- Fe3Ir [Fm-3m], neutral Fe vacancy: r²SCAN with the RPA's correction RPA-corrected iron vacancy formation energy 1.83 eV